Calculated properties

According to r2SCAN+U shifted to the HSE06 gap, Li2RaMnV2O8 (space group P-3) has a long-wavelength index of refraction of 2.02, a high-frequency dielectric constant ε∞ of 4.07, a real refractive index (589 nm) of 2.08, a long-wavelength birefringence of 0.010, a birefringence (λ = 589 nm) of 0.016 and an Abbe number (νd) of 21.
According to r2SCAN+U+rVV10, CrHBr4 (space group C2/c) has a magnetic polarization J of 0.21 T.
According to r2SCAN, ZrAlSb2 (space group Amm2) has a stiffness matrix element C44 of 35.5 GPa, a stiffness matrix element C55 of 47.8 GPa and a stiffness matrix element C66 of 82.5 GPa.
According to r2SCAN, Zr2NbPt (space group P4/mmm) has a Re(ε) at 633 nm of -7.7 and an imaginary part of the dielectric function at 633 nm of 25.
At the r2SCAN+rVV10 level, La3SeS2 (space group P-3m1) shows a Vzz at the Se nucleus of 0.54 ×10²¹ V/m², an EFG asymmetry parameter η at the Se site of 0.00, a Vzz at the S nucleus of -0.13 ×10²¹ V/m², an EFG asymmetry parameter η at the S site of 0.00, an absolute value of the nuclear quadrupole coupling constant of sulfur of 0.226 MHz and a highest S NQR frequency of 0.113 MHz.
According to r2SCAN, Ca3Pd5Ga2 (space group P4/mbm) has an ε2 at 3 eV excluding the intraband (Drude) term of 4.8 and an ε2 at 5 eV excluding the intraband (Drude) term of 5.2.
According to r2SCAN+rVV10, CaSbAs (space group Cmcm) has a density of 5.14 g/cm3.
According to r2SCAN, Ta2Nb3Mo2 (space group C2/m) has an absorption cross section per unit volume of a small sphere in water from 400 to 700 nm of 11 μm²/μm³ and an absorption cross section per unit volume of a small sphere in water from 700 to 1350 nm of 4.2 μm²/μm³.